DFT results

compound, symmetry, case, theory, remark, result
ordered Ba0.5Sr0.5HfO3, Fm-3m, at 7.5 GPa, PBE, -, volume 13.9 Å³ per atom
NbS4W, Cm, +5.4% shear strain between [001] and [010], rev-vdW-DF2, -, density of states within about 0.2 eV of the Fermi level 0.468 states/eV per atom
Ge2IrNi, Pmn21, -, PBE, -, density of states within about 0.2 eV of the Fermi level 0.211 states/eV per atom
ordered Hg0.5Zn0.5S, P63mc, +1.6% uniaxial strain along [11-20], WC, without LO-TO splitting, top optical phonon 338 cm⁻¹
LaVO3 (lanthanum vanadite), Pm-3m, on the lattice of NdVO3, TPSS, doubtful, net moment 0.38 μB per atom
rutile tin dioxide, -, +2% biaxial strain in the (001) plane, PBE, -, "hole mass (harmonic mean over directions) 1.519 m_e; mean in-plane stress, positive in tension 4.830 GPa"
hcp cobalt, P63/mmc, -, LDA, without LO-TO splitting, top optical phonon 292 cm⁻¹
B3In2N3P2, Cm, -, r2SCAN, -, mean electron mass 0.49 electron masses
InN4Ti3, Pm-3m, -, PBE+rVV10L, -, density of states within about 0.2 eV of the Fermi level 0.492 states/eV per atom; Young's modulus (Hill average) 338.9 GPa; elastic constant C11 426.8 GPa; elastic constant C12 154.3 GPa; elastic constant C44 131.7 GPa
NbO5Ta, Pm, +2% biaxial strain in the (010) plane, HSE06@PBE, -, theoretical band gap 3.91 eV
HgGa3, P63/mmc, -, PBEsol, -, density 8.740 g/cm³; mean distance to the nearest neighbour 2.971 Å; lattice constant a 6.095 Å; lattice constant c 4.840 Å; mean distance from the Hg site to its 12 nearest neighbours 3.036 Å
TaI4, P4/mcc, -, PBEsol, -, energy of formation -0.59 eV per atom
ordered GeS1.25Se0.75, P3m1, +1.2% shear strain between [1-100] and [0001], LDA, -, density of states within about 0.4 eV of the Fermi level 0.204 states/eV per atom
Ag2Br4Pd, P4/mmm, -, PET-OMat-S (machine-learned potential), -, lowest optical phonon at the zone centre (negative if imaginary) -77.11 cm⁻¹
Cs2S3, Cmc21, +1% biaxial strain in the (010) plane, HSE06, -, theoretical smallest direct gap 2.444 eV
Bi3Ca2Mg4P, P3m1, -, PET-OMAD-S (machine-learned potential), -, energy of formation -0.63 eV per atom